Calculated properties

Within transition-state theory on rev-vdW-DF2//r2SCAN+rVV10 (no better than guessing on published processes), the initial uptake of MoCl5 after the inhibitor acetylacetone (enol) (100 Pa; a layer with a one-molecule gap in each cell wherever it stays) on bare Mo(110) vs. β-Si3N4(0001) (6.0 nm⁻² OH, 6.0 nm⁻² NH) (precursor supplied at 10 Pa) (remark: this method missed its lab check on sticking probabilities; first steps on ideal surfaces, not a film's selectivity; the limits are for a further step that takes 1 s or no time; the slab has a lower form; this approach missed its lab check on selectivity; uptake on Mo(110) may be too high; uptake on hydroxylated Si3N4 may be too high) is found to have a lower limit of log10 of the uptake rate on Mo(110) over that on hydroxylated Si3N4 (550 °C) of 2.7 and a upper limit of log10 of the uptake rate on Mo(110) over that on hydroxylated Si3N4 (550 °C) of 5.7.

Within LAK on r2SCAN geometries, an H atom (of a hydroxyl; nearest O at 0.992 and 1.73 Å; its O has In at 2.18 Å (which has 6 O), In at 2.23 Å (6 O)) at interstitial H (charge -1; as a hydroxyl; nearest metals Zn at 2.6 Å, In at 2.6 Å, In at 2.7 Å, Ga at 3.0 Å and In at 3.4 Å) in melt-quenched amorphous InGaZnO4 (quench rate 270 K/ps) (remark: such values missed their lab check, which had only other elements; a learned potential made the glass; metals trap two of the electrons, and in HSE06 such forms are almost never as stable as charge +1) is found to have a quadrupole coupling C_Q of ²H of 0.210 MHz and a field-gradient asymmetry η of 0.12.

Within HSE, an arsenic substitutional on silicon next to a fluorine substitutional on oxygen in α-quartz O2Si (charge -1, spin 1/2, about C1 symmetry, nucleus: O with 1 Si at 1.58 Å and 1 As at 2.04 Å, 2.04 Å from the atom with the most spin) (remark: this charge is never the stable one) is found to have an isotropic ¹⁷O hyperfine coupling a of -33.1 MHz, an axial ¹⁷O hyperfine coupling b (A∥ = a + 2b) of -10.7 MHz, a net spin on the atom (in its Voronoi cell) of 0.070 electrons, a net s spin on the atom (in its PAW sphere) of 0.004 electrons and a net p spin on the atom (in its PAW sphere) of 0.046 electrons.

the reaction LaCl3(PH3)(g) + e⁻ → LaCl3⁺(g) + PH3(g) + 2e⁻ was studied in ωB97M-V//ωB97X-D3(BJ) (remark: not checked against measurements), where its thermochemical threshold energy at 0 K equals 10.76 eV.

An O atom (bonded to 2 In and 1 Ga; 3.20 Å from the defect) at interstitial H (charge -1; as a hydroxyl; nearest metals In at 2.6 Å, In at 2.6 Å, In at 2.7 Å, Ga at 2.8 Å and In at 2.8 Å) in amorphous In-Ga-Zn oxide (In:Ga:Zn = 2:2:1) was studied in r²SCAN (remark: not checked against measurements; a learned potential made the glass; it may ionize in a larger cell; metals trap two of the electrons, and in HSE06 such forms are almost never as stable as charge +1; without the cell's charged background, about 0.2 eV higher per unit of positive charge; with the core hole its sign may differ), where its initial-state O 1s binding-energy shift (relative to its element's mean in the defect-free film) equals -0.55 eV and its initial-state O 1s binding-energy shift (relative to the same atom without the defect) equals -0.18 eV.

Within r²SCAN, a single N vacancy at a mixed ⟨c+a⟩ TD in AlN (P63mc) (b = 1/3⟨11-23⟩, line direction [0001], slip plane (1-100), lowest-energy core found, one defect every 10.0 Å along the line) (remark: this method missed its lab check in Si; may not be converged with the cell's size) is found to have a binding energy to the dislocation (positive if they attract, charge +1) of 2.70 eV, a binding energy to the dislocation (positive if they attract, charge +3) of 5.01 eV, a binding energy to the dislocation (positive if they attract, charge +2) of 3.82 eV, a binding energy to the dislocation (positive if they attract, charge 0) of 3.13 eV, a binding energy to the dislocation (positive if they attract, charge -1) of 4.62 eV and a binding energy to the dislocation (positive if they attract, charge -2) of 5.93 eV.

Within PBEsol on rescaled r2SCAN geometries, the interstitial-substitutional O-S pair (S on the Cu site) in Cu (Fm-3m) (108-atom host supercell) (remark: not checked against measurements) is found to have a binding energy (of the most stable configuration found, positive if they attract) of 0.192 eV.

An O atom (bonded to 2 In and 1 Ga; 3.61 Å from the defect) at interstitial H (charge -1; as H on metal; nearest metals Ga at 1.8 Å, In at 1.8 Å, In at 2.9 Å, Ga at 3.0 Å and Ga at 3.3 Å) in amorphous In-Ga-O with In:Ga = 2:1 was studied in r²SCAN (remark: such values missed their lab check; a learned potential made the glass; usually not the lowest form at this charge), where its quadrupole coupling C_Q of ¹⁷O equals 4.60 MHz and its field-gradient asymmetry η equals 0.46.

A surface Al atom (bonded to 3 O, and to Cl of the adsorbate; 0.2 Å above the adsorbate-free surface's top heavy atom; one of 3 alike) beside reacted SiHCl3 (split into Cl2HSi (on Al and O) and Cl (on Al)) on clean α-Al2O3(0001) surface (surface concentration Γ = 0.73 nm⁻²) was studied in r2SCAN ΔSCF on r2SCAN+rVV10 geometries (remark: its lab check passed, but had no case like this; its calibration, in a metal, may not carry over; other products may be lower), where its core-level Al 2p3/2 binding energy (from the vacuum level of the adsorbate-free surface, calibrated to one measured line) equals 78.96 eV.

Cd7Sc (Cmcm) (r2SCAN-optimized geometry with lattice parameters a < c < b) was studied in GGA-PBEsol, where its ballistic conductance per area (across the (111) plane) equals 0.442 ×10¹⁵ S/m².

The reaction Si-CH3 + NH3 → Si-NH2 + CH4 of one molecule with one Si-CH3 bond in hydrogenated amorphous silicon carbonitride (SiCN:H) with 39% H (modelled as Si36N22C28H54) (at one 1.87 Å bond picked as typical, with the attacked Si bonded to 2 N and 2 C, and the leaving C to 3 H and 1 Si at angles of 110°, 111° and 113° to the bond) was studied in rev-vdW-DF2 on r2SCAN+rVV10 geometries (remark: the same calculation in r2SCAN+rVV10 missed its lab check on reaction energies; the glass is a bond-switching model), where its reaction energy (from the free gas and the empty glass, with the by-product removed to the gas, negative if favourable) equals -0.70 eV.

Within HSE06 on r2SCAN+rVV10 geometries, a vacuum-separated Hf0.5Zr0.5O2 (111) slab containing 3 cation planes and constructed from the non-centrosymmetric orthorhombic structure (space group Pca2_1) (polarization along the c axis, alternating Hf/Zr layers, bare surfaces) (remark: this method missed its lab check; the k-mesh can miss a band edge) is found to have an ionisation energy (from the bulk band edge, polarization's positive face) of 7.62 eV and an ionisation energy (from the bulk band edge, polarization's negative face) of 8.56 eV.

The etch step F2(g) → F (near the surface, with no covalent bond to it) + F (on 1 B) (F2 breaking its F-F bond) on monolayer h-BN (A_cell = 1.35 nm²) was studied in r2SCAN+rVV10, where its highest occupied level of the slab (before the step, relative to vacuum) equals -6.42 eV, its lowest unoccupied level of the slab (before the step, relative to vacuum) equals -0.83 eV and its change in the cell's outward dipole (at the transition state, from the surface before the step) equals -0.65 e Å.

gaseous Al(dmae) (name: (2-dimethylaminoethoxo)aluminium) was studied in ωB97M-V without VV10//ωB97X-D3(BJ) (remark: not checked against measurements), where its mean static electronic polarizability equals 15.6 Å³.

O vacancy in the vicinity of the a-InGaZnO4/a-SiO2 interface (2.2 Å into the amorphous InGaZnO4 from interface 2, total charge +2, reaction: H in the O vacancy + H on a nearby anion → the vacancy + H2) was studied in HSE (remark: one path at one site in one model; the reactants have a lower arrangement; not checked against measurements), where its forward barrier equals 1.13 eV and its reaction energy (final less initial state) equals 1.03 eV.

An O atom (bonded to 3 Ga; to 3 Ga and 1 Zn without the defect; 2.75 Å from the defect) at an O vacancy holding one H (charge -1; as H on metal; the missing O was bonded to 3 Ga; nearest metals Ga at 1.6 Å, Ga at 1.8 Å, Ga at 2.1 Å, Ga at 3.4 Å and Ga at 3.4 Å) in amorphous Ga-Zn-O with Ga:Zn = 5:1 was studied in HSE06 on r2SCAN geometries (remark: such values missed their lab check; a learned potential made the glass; metals trap two of the electrons, and in HSE06 such forms are almost never as stable as charge +1), where its quadrupole coupling C_Q of ¹⁷O equals 3.53 MHz.

ZrCl4 adsorbed on a full inhibitor layer of butanethiol (bound by BuSH → C4H9* + S* + ½ H2; 2.7 per nm²) on clean W(110) (at a gas pressure of 10 Pa, in a 1.48 nm² simulation cell) was studied in transition-state theory on r2SCAN+rVV10 (remark: not checked against measurements; with estimated vibrations), where its log10 of the equilibrium fractional coverage by the intact molecule, ignoring reactions (250 °C) equals -5.6.

Within DLPNO-CCSD(T)/CBS//B3LYP-D4 plus ωB97M-V/SMD solvation, water-induced Si–C bond rupture in a low-κ organosilicate modeled as a Si(CH3)2(OH)-CH3 cluster in aqueous solution (+3 explicit H2O, pure H2O, direct, no adduct, not the lowest path found) (remark: this method missed its lab check) is found to have a Gibbs energy barrier at 25 °C (largest rise from the reactants or any minimum reached first) of 221.8 kJ/mol.

a lone iridium adatom at an A step on Ir(111) whose edge has aluminum in every second site was studied in transition-state theory on RPBE with r2SCAN+rVV10's prefactor (remark: the same calculation in r2SCAN+rVV10 missed its lab check on barriers; the adatom is metastable, as it's lower once it enters or rearranges the surface; the added element's arrangement is assumed; the prefactor is assumed, and may be tenfold off), where its rate per path of descending the step by exchange (25 °C) equals 1e+08 s⁻¹, its rate per path of descending the step by exchange (100 °C) equals 7.7e+08 s⁻¹, its rate per path of descending the step by exchange (250 °C) equals 7.7e+09 s⁻¹ and its rate per path of descending the step by exchange (400 °C) equals 2.8e+10 s⁻¹.

Si-H scission by HF2⁻ (aq., Si(OSiH3)3-H cluster for native Si oxide) (plus 3 explicit H2O, etchant conc. 1 M, proceeding associatively) was studied in ωB97M-V/C-PCM//B3LYP-D4 (remark: this method missed its lab check), where its Gibbs energy barrier at 25 °C (largest rise from the reactants or any minimum reached first) equals 86.3 kJ/mol and its log10 of the Eyring rate per bond in s⁻¹ (25 °C, 1 mol/L of etchant) equals -2.3.

Within rev-vdW-DF2, SiMe2(NMe2)2 adsorbed on bare Ti(0001) (associative (non-dissociative) adsorption at 0.84 nm⁻²) (remark: the program warned about an electronic state; at best metastable, as a reacted form is lower in r2SCAN+rVV10) is found to have a shortest bond from adsorbate N to surface Ti of 2.30 Å.

an O vacancy with added NH near the a-HfO2/a-InGaZn4O7 interface (z = 0.6 Å into amorphous InGaZn4O7, with z = 0 at interface 1) was studied in HISS (remark: one site in one model; a metastable level in HSE06; the glass itself may hold the carrier; the passivant doesn't stay bonded at the defect; the same calculation in HSE06 missed its lab check), where its transition level above valence band of amorphous InGaZn4O7 (+3/+2) equals 2.67 eV.

an isolated pair of neutral Al and Cr atoms (lowest electronic state found) was studied in scalar-relativistic r2SCAN, where its highest occupied orbital energy (0.45 Å apart) equals -4.60 eV, its highest occupied orbital energy (0.5 Å apart) equals -5.04 eV, its highest occupied orbital energy (0.6 Å apart) equals -5.31 eV, its highest occupied orbital energy (0.7 Å apart) equals -4.48 eV, its highest occupied orbital energy (0.8 Å apart) equals -3.67 eV and its highest occupied orbital energy (0.9 Å apart) equals -3.44 eV.

the gas-phase ion-pair formation e⁻ + ZnMe(CH2tBu) → Zn(CH2tBu)⁺ + CH3⁻ + e⁻ was studied in r2SCAN-D4//ωB97X-D3(BJ) (remark: not checked against measurements), where its thermochemical threshold energy at 0 K equals 9.81 eV.

rutile TiO2 codoped with 1 Y_Ti and 1 Ta_Ti per 16 f.u. (lowest-energy configuration in the search, zero-stress geometry, symmetry Cm, a ≤ b along the parent rutile axes) was studied in PBEsol on r2SCAN+rVV10 geometries (remark: this method missed its lab check; the rutile cell can't hold a distortion that may lower it), where its optical permittivity along a equals 6.97, its optical permittivity along b equals 6.97 and its optical permittivity along c equals 8.13.

Within r2SCAN+rVV10, the etch step (*N)2(*NH)Si(OH) + HCl(g) → (*N)2SiCl(OH)···*NH2 (HCl adding across the Si-N back bond (to *NH)) on β-Si3N4(0001) slab capped with 6.0 NH2/nm² and 6.0 NH/nm² (A_cell = 1.50 nm²) is found to have a highest occupied level of the slab (before the step, relative to vacuum) of -4.49 eV and a lowest unoccupied level of the slab (before the step, relative to vacuum) of -0.58 eV.

An osmium substitutional on hafnium in monoclinic HfO2 (spin state with total moment 1 μB for defect charge -1 and 0 μB for defect charge -2) was studied in HSE (remark: the carrier changes its orbital on the way; such barriers missed their lab check, and real ones can be far lower), where its classical capture barrier from the configuration-coordinate curves (electron capture at charge -1) equals 0.00 eV and its Marcus capture barrier (electron capture at charge -1) equals 0.00 eV.

Within PBEsol + Boltzmann transport with a constant relaxation time, D03 AlCu3 (relaxed using the r2SCAN functional) (remark: the same calculation in r2SCAN missed its lab check on Hall coefficients for a constant mean free path; the lattice has imaginary phonons at 295 K in one or more functionals) is found to have an ordinary weak-field Hall coefficient at 295 K (negative if electron-like) of 0.234 ×10⁻¹⁰ m³/C.

Within r2SCAN+rVV10, bis(cyclopentadienyl)ruthenium adsorbed on clean Ru(0001) (in-plane cell area 1.01 nm²) (remark: crowded by its periodic images; the adsorbed molecule has a nearly broken bond) is found to have a shortest distance from the molecule's Ru to the surface's Ru of 2.47 Å, a shortest distance from the molecule's C to the surface's Ru of 2.13 Å, an elongation of the molecule's most stretched Ru-C bond on adsorption of 111 % and a net Bader charge of the adsorbed molecule of -0.47 e.

An O atom (in ClMoO2; bonded to Mo) of the adsorbed product of the step MoO2Cl2 → MoO2Cl* + Cl* on clean Pd(111) (surface concentration Γ = 0.95 nm⁻²) was studied in RPBE ΔSCF on r2SCAN+rVV10 geometries (remark: not checked against measurements; the product may have lower forms), where its core-level O 1s binding-energy shift (relative to O bonded to Mo in gaseous MoO2Cl2, after adding the adsorbate-free surface's work function) equals -3.62 eV.

Within ωB97M-V//ωB97X-D3(BJ), the gas-phase dissociation Sn(OH)(acac) → Sn(OH) + acac (acac: acetylacetonato) (remark: not checked against measurements) is found to have a bond dissociation energy at 0 K of 3.92 eV.

Si0.5Ge0.5(100)-(2×1) with one Cl per dimer atom, after F substitution of 0.8 Cl per nm² (1.23 nm² slab cell) was studied in RPBE//r2SCAN+rVV10 (remark: one random arrangement of the alloy; r2SCAN+rVV10 missed its lab check on level shifts), where its shift of the vacuum level from the unmodified surface (against the potential deep in the slab) equals 0.07 eV.